According to r²SCAN, RuCoNi2Si8 [Cm, #8] has a density of states within about 0.4 eV of the Fermi level of 0.253 states/eV per atom.
At the WC level, CaMg4Y [P-6m2, #187] (-1.6% biaxial strain in the (0001) plane) shows a density of states within about 0.4 eV of the Fermi level of 0.820 states/eV per atom, an energy relative to the unstrained cell of 3.723 meV/atom and a mean in-plane stress, positive in tension of -1.486 GPa.
According to r²SCAN, WMo2N3 [P-3m1] (-1% uniaxial strain along [0001]) has a density of states within about 0.4 eV of the Fermi level of 0.448 states/eV per atom, an energy relative to the unstrained cell of 1.954 meV/atom and a uniaxial stress, positive in tension of -6.730 GPa.
At the LDA level, Zr2Ti4NbN7 [R-3m] shows a density of states within about 0.4 eV of the Fermi level of 0.404 states/eV per atom.
According to r²SCAN, ordered NiGe0.125Si0.875 [Pm, #6] (-3% biaxial strain in the (100) plane) has a density of states within about 0.4 eV of the Fermi level of 0.258 states/eV per atom, an energy relative to the unstrained cell of 19.78 meV/atom and a mean in-plane stress, positive in tension of -8.737 GPa.
According to LDA, spinel CuGa2O4 (remark: not the ground state; doubtful) has a density of states within about 0.4 eV of the Fermi level of 0.501 states/eV per atom.
At the rev-vdW-DF2 level, WNb2ReS8 [Pmm2, #25] (-3% biaxial strain in the (001) plane, other dimensions held) shows a density of states within about 0.4 eV of the Fermi level of 0.281 states/eV per atom, an energy relative to the unstrained cell of 17.79 meV/atom and a mean in-plane stress, positive in tension of -5.362 GPa.
According to PBE+D3(BJ), HfNbSn2Se8 [Cm, #8] has a density of states within about 0.4 eV of the Fermi level of 0.325 states/eV per atom.
At the PBE level, GeBiSbTe4 [C2/m, #12] (-1% biaxial strain in the (001) plane) (remark: doubtful: the average over energy may be far from the value at the Fermi level itself, and can even change the other way) shows a density of states within about 0.4 eV of the Fermi level of 0.438 states/eV per atom.
According to LDA, CoNi4Si10 [I4/mmm, #139] (+2% biaxial strain in the (001) plane) has a density of states within about 0.4 eV of the Fermi level of 0.252 states/eV per atom.
At the PBE+D3(BJ) level, TiW2NbS8 [P3m1, #156] shows a density of states within about 0.4 eV of the Fermi level of 0.298 states/eV per atom.
According to PBE+D3(BJ), SnSiGe8C2 [Cm, #8] (-1.6% biaxial strain in the (010) plane) has a density of states within about 0.4 eV of the Fermi level of 0.098 states/eV per atom.
At the PBEsol level, AuNi2 [I4/mmm, #139] (spins alternating (110) planes) (remark: doubtful) shows a density of states within about 0.4 eV of the Fermi level of 1.463 states/eV per atom.
At the LDA level, NbPtSe4 [P21/m] shows a density of states within about 0.4 eV of the Fermi level of 0.397 states/eV per atom.
According to LDA, MnP-type IrSi [Pnma, #62] has a density of states within about 0.4 eV of the Fermi level of 0.367 states/eV per atom.
At the r²SCAN level, W3Hf2Si10 [C2/m] shows a density of states within about 0.4 eV of the Fermi level of 0.245 states/eV per atom.